CoB (cobalt boride) (Cmcm, no. 63) by PBEsol+DMFT -> highest long-lived on-site d-electron moment in the paramagnetic (PM) phase 0.105 μB, largest unscreened (instantaneous) d-shell local moment 1.409 μB, mass enhancement m*/m 1.310